Calculated properties

ZrTa₄C₃ (#194); SOGGA11; electronic density of states near the Fermi level (within about 0.4 eV): 0.509 states/eV per atom; elastic modulus C11: 341.5 GPa; elastic modulus C12: 208.7 GPa; elastic modulus C13: 109.2 GPa; elastic modulus C33: 361.4 GPa; elastic modulus C44: -27.61 GPa
ScBiSe (#129), neutral O interstitial, 24-atom cell; r2SCAN meta-GGA; largest host-atom relaxation distance: 0.338 angstrom
YNiIn (#157), Sc on the Y site, 1 in 9; r2SCAN+SOC; electronic density of states near the Fermi level (within about 0.4 eV): 0.679 states/eV per atom
Ir3CoSi2 (Pmc21); DFT (PBEsol); magnetic moment: 0.07 Bohr magnetons per atom